Formula & Symmetry & System & Method & Result \\
\hline
WVC2 & P-3m1 & - & PBEsol & lowest zone-center optical phonon frequency (negative if imaginary) 194.4 cm-1; basal-plane resistivity due to electron-phonon scattering at 300 K 28.60 μΩ cm; 300 K lattice-scattering resistivity along c 28.20 μΩ cm; EPC constant λ 0.718; electron MFP at 300 K 3.085 nm \\
L11 PtCu & - & +1.5% uniaxial strain parallel to [0001] & EAM (force field) & lowest zone-center optical phonon frequency (negative if imaginary) 87.72 cm-1 \\